Computed values

## 2H-WSe2 (P63/mmc) with Ti on 4.17% of the W sites (6.7×10²⁰ cm⁻³), bulk layered crystal, periodic array of neutral dopants, at the undoped r2SCAN+rVV10 lattice, no spin-orbit coupling
r²SCAN on r²SCAN+rVV10 geometries results
remark: the same calculation in HSE06 missed its lab check
computed energy gap change due to doping, between the band edges of host character: -0.095 eV

## α-cristobalite SiO2(101) with 4.9 single silanols per nm², band of the Si-O stretch of O bonded to Ru and Si (one mode per cell) at the reacting site after the step O-H* + RuCpEt(CO)2 → O-Ru(C5H5)(CO)2* + C2H6, 1.6 nm² cell
r²SCAN+rVV10 results
remark: such values missed their lab check in r2SCAN+rVV10; the product may have lower forms
band position (harmonic approximation): 1002 cm-1
vibrational wavenumber in the harmonic approximation with hydrogen exchanged for deuterium: 1002 cm-1

## cubic Sc2O3 (Ia-3), N on O's site next to a vacancy of Sc, charge 0, C1 symmetry, atom: the defect's N, with 1 O and 2 Sc as neighbours
DFT-r2SCAN results
Einstein wavenumber ν̃_E in the stiffest direction with the remaining atoms held fixed: 1071 cm-1
single-atom vibrational frequency along the axis of intermediate stiffness with all other atoms frozen: 252 cm-1
single-atom vibrational frequency in the softest direction with all other atoms frozen: 197 cm-1

## hydroxylated m-HfO2(-111) (2.3 terminal OH and 2.3 μ-OH per nm²), band of the Hf-O stretch of OH bonded to Hf (one mode per cell) at the reacting site after the step O-H* + RuCp2 → O-Ru(C5H5)* + CpH, simulation cell of 1.3 nm²
DFT-PBEsol results
remark: such values missed their lab check in r2SCAN+rVV10; the product may have lower forms; less sure, as it couples to atoms that were held
band position (harmonic approximation): 530 cm-1